1. BaSrIr2O6 (P3m1): mBEEF density of states within about 0.2 eV of the Fermi energy 0.498 states/eV per atom
2. monoclinic RhZn₂Ga intermetallic (No. 11): PET-MAD-S 1.6 (machine-learned potential) mean atomic volume 14.0 Å³ per atom
3. orthorhombic C₆H₁₀N₂O₄ (No. 72), under 8 GPa pressure: DD-r2SCANH calculated Eg^dir 3.220 eV
4. monoclinic Na₄HClBr₂ (No. 10): r²SCAN electron effective mass m* 0.59 m0
5. monoclinic OsS₂Br₁₂ (No. 12), keeping the OsSe₂Br₁₂ lattice: HSE12s magnetic moment per atom 0.13 μ_B/atom
6. monoclinic CHN₅O₃ (No. 9), -2.4% [001] uniaxial strain, lateral dimensions fixed: mTASK calculated E_gap 4.30 eV
7. tetragonal LaAsO₄ (No. 141): HSE06 calculated E_gap 6.08 eV
8. orthorhombic B₂NP (No. 31): PBEsol lowest zone-centre optic mode frequency (negative when imaginary) 205.6 cm^-1